Calculated properties

With DD-r2SCAN, we obtain for F on O's site next to Y on Hf's site in HfSiO4 (I41/amd) (in its lowest form at each charge) (remark: not checked against measurements) a relaxation volume ΔV$_{rel}$ of the +1 charge state, Fermi energy at the valence band edge of 10.0 Å3 and a defect relaxation volume in charge state +1 at E$_F$ = E$_{CBM}$ of 13.9 Å3.
Calculations on the $\mathrm{N_{C}}$–$\mathrm{Sn_{C}}$ complex in diamond (C) (charge +1, atom: Sn with 6 C at 1.87 to 2.57 Å and 1 N at 1.91 Å, part of the defect) with PBEsol ΔSCF on r2SCAN geometries (remark: such values missed their lab check, which had only other elements; one k-point can split like atoms by about 0.3 eV) yield a Sn 3d core-level binding energy shift relative to substitutional Sn on the C site in charge state 0 of 1.57 eV.
Calculations on the gas-phase DEA reaction MoF$_5$(NiPr$_2$) + e⁻ → MoF$_4$(NiPr$_2$) + F⁻ with r2SCAN-D4//ωB97X-D3(BJ) (remark: not checked against measurements) yield a 0 K thermochemical limit for the reaction of 0.47 eV.
With HSE06 on r2SCAN geometries, we obtain for a Ga atom (neighbours O at 1.83, 1.93 and 1.93 Å; H at 1.59 Å; nearest metal Zn at 2.80 Å; 1.59 Å from the defect) at an O vacancy holding one H (charge -1; as H on metal; the missing O was bonded to 2 In and 1 Ga; nearest metals Ga at 2.0 Å, In at 2.4 Å, In at 2.4 Å, Zn at 3.1 Å and Ga at 3.1 Å) in amorphous In-Ga-Zn-O (In:Ga:Zn = 2:1:3) (remark: such values missed their lab check; a learned potential made the glass; it may ionize in a larger cell; metals trap two of the electrons, and in HSE06 such forms are almost never as stable as charge +1; includes a lasting rearrangement of the glass) a ⁷¹Ga quadrupole coupling constant (C_Q) of 26.3 MHz and a quadrupolar asymmetry of 0.54.
With dielectric-dependent r2SCAN hybrid on r2SCAN geometries, we obtain for Ta on Si's site at the perfect screw dislocation in SiC (F-43m, no. 216) (Burgers vector 1/2⟨110⟩, line along ⟨110⟩, core structure: glide set, reconstructed with a double period, one defect per 12.3 Å of line) (remark: the same calculation in r2SCAN missed its lab check in Si) a defect–dislocation binding energy for q = +1, positive for attraction of 1.24 eV.
Calculations on the HI* to H* + I* step over Si-terminated NbSi$_2$(10-12) pre-covered by F at 7.8 per nm² (1.53 nm² cell) with r2SCAN+rVV10//rev-vdW-DF2 (remark: the same calculation in rev-vdW-DF2 missed its lab check on clean surfaces' barriers; the layer has a lower arrangement that the search missed; the barrier may be too high, as the path starts above the reactants' lowest state; the surface itself rearranges; counts from the reactant's rearranged layer; the top may be too high, as its layer is in a higher form than the reactant's; any barrier to entering the layer is left out) yield an E$_{TS}$ − E(gas-phase reactant) of 0.32 eV.
Calculations on an In atom (bonded to 4 O; to 5 O without the defect; 2.56 Å from the defect) at an O vacancy (charge +2; the missing O was bonded to 2 In and 2 Zn; nearest metals In at 2.1 Å, Zn at 2.2 Å, In at 2.6 Å, Zn at 2.8 Å and In at 3.4 Å) in amorphous In-Ga-Zn-O (In:Ga:Zn = 5:1:3) with r²SCAN (remark: such values missed their lab check, which had only other elements; a learned potential made the glass) yield a ¹¹⁵In C_Q of 273 MHz and a quadrupolar asymmetry of 0.62.
Calculations on an O atom (neighbours Ga at 1.84 Å (which has 5 O), Ga at 1.98 Å (5 O), In at 2.07 Å (6 O)) in a-In-Ga-O (cation ratio In:Ga = 1:5) (defect-free, quenched sample 1, 1 eV broadening, energy scale calibrated to ZnO's measured peak) with r2SCAN with a full core hole (remark: such values missed their lab check; a learned potential made the glass) yield an O K-edge absorption threshold (taken at a cross-section of 0.25 Mb) of 532.12 eV, a centroid energy of the O K-edge absorption spectrum between 528 and 548 eV of 538.86 eV, a X-ray absorption peak energy E$_p$ (O K edge, 1st of 4 peaks) of 533.9 eV, an energy position of oxygen K-edge XANES peak 2 of 4 of 536.0 eV, an O K-edge XAS peak energy E$_{peak}$ (3rd of 4) of 540.4 eV and an E$_{peak}$ (O K-edge XAS, peak 4 of 4) of 541.9 eV.
Calculations on a Si atom (in a molecule with no bond to the surface; bonded to 4 O) of intact adsorbed Si(OEt)4 on α-cristobalite SiO$_2$(101) surface with 2.4 OSi(CH3)3 and 2.4 OH groups per nm² (coverage 0.61 per nm²) with HSE06 ΔSCF on r2SCAN+rVV10 geometries (remark: not checked against measurements; one of several forms of this termination) yield a core-level Si 2p3/2 binding-energy shift (relative to Si bonded to 4 O in gaseous Si(OEt)4) of -0.21 eV.
With r2SCAN+rVV10, we obtain for the band of the Mo-O stretch of O bonded to Mo (one mode per cell) at the reacting site after the step MoO2Cl2 → MoO2Cl* + Cl* on Ru(0001), with a quarter layer of O in hcp hollows (2×2) (1.0 nm² cell) (remark: such values missed their lab check in r2SCAN+rVV10; the product may have lower forms) a harmonic frequency ω of 983 cm⁻¹.
Calculations on a free-standing (101)-oriented anatase TiO$_2$ film (I41/amd, 6 cation layers thick) (2×1 cell, bare, doped with 1 Zr for Ti per 39 Å² cell, dopants in the outermost cation layer) with r2SCAN on r2SCAN+rVV10 geometries (remark: the same calculation in r2SCAN+rVV10 missed its lab check) yield a segregation energy from the film's middle (negative if favorable) of -0.107 eV per Zr.
Calculations on an O atom (bonded to 2 Ga and 1 Zn; 3.62 Å from the defect) at interstitial H (charge +1; as a hydroxyl; nearest metals Ga at 2.4 Å, Zn at 2.5 Å, Ga at 2.6 Å, Ga at 3.0 Å and Ga at 3.1 Å) in a-Ga-Zn-O (cation ratio Ga:Zn = 2:1) with r²SCAN (remark: not checked against measurements; a learned potential made the glass; without the cell's charged background, about 0.2 eV higher per unit of positive charge; with the core hole its sign may differ) yield an O 1s binding energy shift in the initial-state approximation, relative to the O mean in the pristine film of -0.29 eV and a change in the atom's initial-state O 1s binding energy on introducing the defect of -0.12 eV.